Simulation summary

1. the reaction AlBrCl* → AlBr* + Cl* on Al-terminated γ-TiAl(110): rev-vdW-DF2 Al-Cl distance in the transition state (breaking bond) 3.39 Å, magnitude of the transition state's imaginary frequency (rigid slab) 49 cm-1, net Bader charge on the adsorbate in the transition state -1.11 e, zero-point correction to the forward barrier -0.01 eV
2. the reaction Al(CH3CH(CH2)CH3)2Cl* → Al(CH3CH(CH2)CH3)2* + Cl* on Al-terminated RuAl(100): rev-vdW-DF2 Al-Cl distance in the transition state (breaking bond) 3.80 Å, magnitude of the transition state's imaginary frequency (rigid slab) 15 cm-1, net Bader charge on the adsorbate in the transition state -0.58 e, zero-point correction to the forward barrier -0.02 eV
3. conversion of the adsorbed acetylacetonate complex Al(acac)Cl to Al(acac)* and Cl* on CoAl(110) terminated by a mixed aluminum–cobalt layer, acac: acetylacetonate: rev-vdW-DF2 Al-Cl distance in the transition state (breaking bond) 2.63 Å, magnitude of the transition state's imaginary frequency (rigid slab) 60 cm-1, net Bader charge on the adsorbate in the transition state 0.41 e, zero-point correction to the forward barrier 0.04 eV
4. the reaction Al(CH3)Cl2* → Al(CH3)Cl* + Cl* on Al/Ir-terminated IrAl(110): rev-vdW-DF2 Al-Cl distance in the transition state (breaking bond) 4.05 Å, magnitude of the transition state's imaginary frequency (rigid slab) 22 cm-1, net Bader charge on the adsorbate in the transition state 0.06 e, zero-point correction to the forward barrier -0.02 eV
5. reaction Al(N(CH3)2)Cl2* → Al(N(CH3)2)Cl* + Cl* on Al-terminated θ-CuAl2(001): rev-vdW-DF2 Al-Cl distance in the transition state (breaking bond) 3.11 Å, magnitude of the transition state's imaginary frequency (rigid slab) 69 cm-1, net Bader charge on the adsorbate in the transition state -1.45 e, zero-point correction to the forward barrier -0.02 eV
6. AlClI(ads) → AlI(ads) + Cl(ads) on Al-terminated Al3Ti(110): rev-vdW-DF2 Al-Cl distance in the transition state (breaking bond) 3.26 Å, magnitude of the transition state's imaginary frequency (rigid slab) 65 cm-1, net Bader charge on the adsorbate in the transition state -1.01 e, zero-point correction to the forward barrier -0.01 eV
7. loss of one Cl atom from adsorbed Al(CH3)2Cl to the Al/Rh-terminated RhAl(110) surface, leaving Al(CH3)2* and Cl*: rev-vdW-DF2 Al-Cl distance in the transition state (breaking bond) 2.86 Å, magnitude of the transition state's imaginary frequency (rigid slab) 48 cm-1, net Bader charge on the adsorbate in the transition state 0.16 e, zero-point correction to the forward barrier -0.02 eV
8. the reaction Al(Me-amd)Cl* → Al(Me-amd)* + Cl* on Al/Sc-terminated Al3Sc(111), Me-amd: N,N'-dimethylacetamidinate: rev-vdW-DF2 Al-Cl distance in the transition state (breaking bond) 3.09 Å, magnitude of the transition state's imaginary frequency (rigid slab) 52 cm-1, net Bader charge on the adsorbate in the transition state -0.36 e, zero-point correction to the forward barrier -0.01 eV
9. Al(CH3)3Cl* → Al(CH3)3* + Cl* on W(110): rev-vdW-DF2 (remark: the barrier may be far too high, as the path may not begin at the reactant's lowest pose; further bonds break past the saddle) Al-Cl distance in the transition state (breaking bond) 3.21 Å, magnitude of the transition state's imaginary frequency (rigid slab) 58 cm-1, net Bader charge on the adsorbate in the transition state -0.66 e, zero-point correction to the forward barrier -0.01 eV
10. the reaction Al(N(CH3)2)3Cl* → Al(N(CH3)2)3* + Cl* on Al-terminated Al3Ta(110): rev-vdW-DF2 Al-Cl distance in the transition state (breaking bond) 2.79 Å, magnitude of the transition state's imaginary frequency (rigid slab) 75 cm-1, net Bader charge on the adsorbate in the transition state -1.26 e, zero-point correction to the forward barrier -0.05 eV
11. reaction Al(EtCp)Cl2* → Al(EtCp)Cl* + Cl* on Al/Ni-terminated NiAl(110): rev-vdW-DF2 Al-Cl distance in the transition state (breaking bond) 3.31 Å, magnitude of the transition state's imaginary frequency (rigid slab) 28 cm-1, net Bader charge on the adsorbate in the transition state -0.43 e, zero-point correction to the forward barrier -0.01 eV